P at the Σ5 (310)/[001] symmetric tilt GB in body-centred cubic W (one solute per 0.79 nm² of boundary area) was studied in RPBE (remark: only its sign in r2SCAN was checked against measurements), where its Rice-Wang strengthening energy per solute atom (positive = strengthening, negative = embrittling), solute in its most stable site on either fracture surface equals -1.71 eV.
Bi at the Σ9 (111)/(-1-15)[1-10] asymmetric tilt grain boundary in fcc Cu (one solute atom per 1.00 nm²) was studied in DFT (PBEsol) (remark: only its sign in r2SCAN was checked against measurements), where its Rice-Wang strengthening energy per solute atom (positive = strengthening, negative = embrittling), solute in its most stable site on either fracture surface equals -1.92 eV.